Calculated properties

At the r2SCAN+U level, Al2VO4 [P4_122] shows a mass density of 4.19 g/cm³ and a ΔE vs. competing phases of 25 meV atom⁻¹.
At the DFT (r2SCAN) level, Sc8C3O5 [P4_132] shows a mass density of 4.23 g/cm³, a ΔE vs. competing phases of 4 meV atom⁻¹, a cohesion energy of 6.79 eV/atom and a DOS(EF) of 0.19 per eV per atom.
At the DFT (r2SCAN) level, Ta9W18C18N9H [Amm2] (no spin) shows a mass density of 15.34 g/cm³, a cohesion energy of 7.74 eV/atom and a DOS(EF) of 0.074 per eV per atom.
At the DFT (r2SCAN) level, ZrRe3N6 [P6_3/mcm] shows a mass density of 10.61 g/cm³, a ΔE vs. competing phases of -69 meV atom⁻¹, a cohesion energy of 6.24 eV/atom and a DOS(EF) of 0.40 per eV per atom.
According to r2SCAN+rVV10, Ba2CuP [P6_3/mmc] has a mass density of 4.66 g/cm³, a ΔE vs. competing phases of 155 meV atom⁻¹ and a cohesion energy of 3.67 eV/atom.
According to DFT (r2SCAN), Ba3Y2O6 [R-3c] has a mass density of 5.79 g/cm³, a ΔE vs. competing phases of 25 meV atom⁻¹ and a cohesion energy of 6.11 eV/atom.
At the DFT (r2SCAN) level, Sc2Ti3Si4 [P4_12_12] shows a mass density of 3.89 g/cm³, a ΔE vs. competing phases of -33 meV atom⁻¹, a cohesion energy of 5.40 eV/atom and a DOS(EF) of 0.67 per eV per atom.
At the r2SCAN+rVV10 level, Ru4Te7Se [R3] shows a mass density of 8.86 g/cm³ and a cohesion energy of 4.33 eV/atom.
According to r2SCAN+U, NiCr2O7 [C2/c] has a mass density of 3.48 g/cm³ and a ΔE vs. competing phases of 20 meV atom⁻¹.
At the DFT (r2SCAN) level, In15IrTaV15O64 [P1] shows a mass density of 6.04 g/cm³, a ΔE vs. competing phases of 58 meV atom⁻¹ and a cohesion energy of 5.37 eV/atom.
At the DFT (PBEsol) level, La4Al2N3 [P-3m1] shows a mass density of 5.79 g/cm³, a ΔE vs. competing phases of 172 meV atom⁻¹ and a DOS(EF) of 0.36 per eV per atom.
At the DFT (r2SCAN) level, KHf2ZrC2O2 [R-3m] shows a mass density of 8.38 g/cm³, a ΔE vs. competing phases of 21 meV atom⁻¹, a cohesion energy of 6.97 eV/atom and a DOS(EF) of 0.11 per eV per atom.
At the hybrid DFT (HSE06) level, Ho16Ga31Sb [Cm] shows a mass density of 8.18 g/cm³ and a ΔE vs. competing phases of 25 meV atom⁻¹.
At the DFT (r2SCAN) level, Na3TaO4 [C2/m] shows a mass density of 5.38 g/cm³, a ΔE vs. competing phases of -100 meV atom⁻¹ and a cohesion energy of 5.34 eV/atom.
According to DFT (r2SCAN), LiPt [Cmcm] has a mass density of 11.17 g/cm³, a ΔE vs. competing phases of 291 meV atom⁻¹, a cohesion energy of 3.98 eV/atom and a DOS(EF) of 0.66 per eV per atom.
According to DFT (r2SCAN), RbSrAu3 [Cmcm] has a mass density of 8.70 g/cm³, a ΔE vs. competing phases of 50 meV atom⁻¹, a cohesion energy of 3.11 eV/atom and a DOS(EF) of 0.25 per eV per atom.